Calculated properties

* orthorhombic CdSeO4 in Pmn21, orthorhombic: r2SCAN meta-GGA elastic constant (C44) 37.2 GPa, elastic constant (C55) 20.7 GPa, elastic constant (C66) 19.6 GPa
* monoclinic FeTiO3 in Cc, monoclinic: r2SCAN+U and HSE06 elastic constant (C44) 61.7 GPa, elastic constant (C55) 63.4 GPa, elastic constant (C66) 80.3 GPa, elastic constant (C15) -26.1 GPa, elastic constant (C25) 8.7 GPa, elastic constant (C35) -6.8 GPa
* rhombohedral YBi2NiO6 in R3, rhombohedral: r2SCAN+U and HSE06 elastic constant (C15) 0.6 GPa
* monoclinic Ga2AlAsSe3 in Cm, monoclinic: r2SCAN+rVV10 and r2SCAN elastic constant (C46) 5.4 GPa
* monoclinic Ag3SiF7 in Cm, monoclinic: r2SCAN meta-GGA elastic constant (C46) -9.8 GPa
* rhombohedral KCd(NO2)3 in R3, rhombohedral: r2SCAN meta-GGA elastic constant (C11) 51.4 GPa, elastic constant (C12) 27.5 GPa, elastic constant (C13) 28.8 GPa, elastic constant (C33) 45.0 GPa, elastic constant (C44) 20.0 GPa, elastic constant (C14) 7.4 GPa
* rhombohedral Mg2TiSnO6 in R3, rhombohedral: r2SCAN meta-GGA elastic constant (C11) 328 GPa, elastic constant (C12) 128 GPa, elastic constant (C13) 109 GPa, elastic constant (C33) 304 GPa, elastic constant (C44) 100 GPa, elastic constant (C14) 7.6 GPa
* rhombohedral AlTa3(PO4)6 in R3, rhombohedral: r2SCAN meta-GGA elastic constant (C11) 212 GPa, elastic constant (C12) 80.8 GPa, elastic constant (C13) 78.5 GPa, elastic constant (C33) 83.8 GPa, elastic constant (C44) 62.1 GPa, elastic constant (C14) -11.8 GPa
* Bi2CrO6 in Aea2: r2SCAN meta-GGA elastic constant (C44) 38.7 GPa, elastic constant (C55) 24.1 GPa, elastic constant (C66) 42.9 GPa
* orthorhombic Na2UTeO7 in Ama2, orthorhombic: r2SCAN meta-GGA elastic constant (C44) 64.8 GPa, elastic constant (C55) 40.1 GPa, elastic constant (C66) 53.7 GPa
* orthorhombic LuY7O12 in I212121, orthorhombic: r2SCAN meta-GGA elastic constant (C11) 225 GPa, elastic constant (C12) 114 GPa, elastic constant (C13) 114 GPa, elastic constant (C22) 226 GPa, elastic constant (C23) 114 GPa, elastic constant (C33) 226 GPa
* tetragonal Hf2Pd2GaBi in I-42d, tetragonal: r2SCAN meta-GGA elastic constant (C11) 182 GPa, elastic constant (C12) 102 GPa, elastic constant (C13) 99.3 GPa, elastic constant (C33) 182 GPa, elastic constant (C44) 65.9 GPa, elastic constant (C66) 66.2 GPa
* ScSnF7 in P21: r2SCAN meta-GGA elastic constant (C11) 68.4 GPa, elastic constant (C12) 16.2 GPa, elastic constant (C13) 20.0 GPa, elastic constant (C22) 69.4 GPa, elastic constant (C23) 21.4 GPa, elastic constant (C33) 115 GPa
* monoclinic Ge4SiS6 in Cc, monoclinic: r2SCAN+rVV10 and r2SCAN elastic constant (C46) -3.3 GPa
* ZnBe3Se4 in P-43m: r2SCAN meta-GGA elastic constant (C11) 121 GPa, elastic constant (C12) 53.6 GPa, elastic constant (C44) 59.4 GPa
* ferroelectric SrBi2Nb2O9: r2SCAN meta-GGA elastic constant (C11) 119 GPa, elastic constant (C12) 50.6 GPa, elastic constant (C13) 29.8 GPa, elastic constant (C22) 189 GPa, elastic constant (C23) 20.5 GPa, elastic constant (C33) 154 GPa